CsKAuP in P2₁/m by optB88-vdW → volume 31.4 Å³/atom
CaYCdAg in F-43m by MACE-MPA-0 (machine-learned potential) → formation energy -0.33 eV/atom
aluminum niobate (AlNbO₄) in Cmmm by SCAN → volume 10.2 Å³/atom
zirconium ditelluride (ZrTe₂) in R-3m by HSE06+D3(BJ) → volume 28.4 Å³/atom